Computed values

formula; system; theory; remark; result
K0.5Ag0.5Ta0.5Nb0.5O3–KNbO3 heterointerface on KNbO3(001); -; a dielectric-dependent hybrid + spin-orbit coupling; this method failed a lab check: barrier for electrons; band offset CBM(KNbO3) − CBM(K0.5Ag0.5Ta0.5Nb0.5O3) -0.370 eV
substitutional S on Ge or Si sites at the Ge/Si(110) interface; at a coverage of 1.59 × 10¹⁴ atoms cm⁻²; r2SCAN meta-GGA; -; "total energy with the impurity replacing Si in the interior of Si minus that with it at the main interface site 0.19 eV; energy of an interstitial in bulk Si relative to the main interface site 0.13 eV; energy on the substitutional site in the fifth atomic layer of Si relative to the main interface site 0.20 eV; energy difference ΔE (substitutional site in the 3rd Si atomic plane minus main interfacial site) 0.20 eV; relative energy E_rel on a lattice site in the 1st atomic plane of Si (main interface site taken as zero) 0.14 eV; relative energy E_rel on a lattice site in the 1st atomic plane of Ge (main interface site taken as zero) 0.00 eV"
TaN(10-11) (P-62m)/Sc2S3(001) (Fddd) stack; -; r2SCAN+rVV10 with HSE06 band edges; this method failed a lab check: a barrier's change between two metals on one substrate; "Φ_Bn 0.23 eV; Φ_Bp 1.70 eV"
Pd(111)/ε-TaN-structured TaN(10−11) stack; -; r2SCAN+rVV10; -; separation between the metal and substrate slabs 1.69 angstrom